DFT results

| crystal | symmetry | theory | density of states within about 0.2 eV of the Fermi level [states/eV per atom] | mean Fermi velocity [10⁵ m/s] |
|---|---|---|---|---|
| InCu2Sb | P-6m2 | PBE | 0.320 | 9.735 |